[DD-RSH-CAM+SOC] corundum-type In2O3 in R-3c, -0.75% biaxial strain in the (11-20) plane: theoretical band gap Eg = 3.84 eV [experiment: unstrained In2O3 (corundum type, R-3c): band gap = 3.0 eV (approximate)]
[r²SCAN+D3(BJ)] rhombohedral In3BP4 in R3m, rhombohedral, fixed Ga3BP4 cell: theoretical band gap Eg = 0.00 eV
[rev-vdW-DF2] monoclinic HgAu2SiS3Te in Cm, monoclinic: theoretical band gap Eg = 0.19 eV
[HISS] tetragonal InMg2AgO4 in I-42m, tetragonal: theoretical band gap Eg = 2.84 eV
[HSE06] tetragonal In2S2Te in I4_1md, tetragonal: theoretical band gap Eg = 2.47 eV
[r2SCAN] TiGeSi2O8 in Immm, +1.6% biaxial strain in the (001) plane, other dimensions held: theoretical band gap Eg = 2.10 eV
[LDA] CaIn2O4 in Fd-3m: theoretical band gap Eg = 2.02 eV [experiment: CaIn2O4 (Pnma): band gap = 3.2 eV (powder, approximate, RuO2-loaded photocatalyst)]
[LDA] rock-salt ZnSe: theoretical band gap Eg = 0.00 eV [experiment: ZnSe (F-43m): band gap = 2.6 eV (300 K)]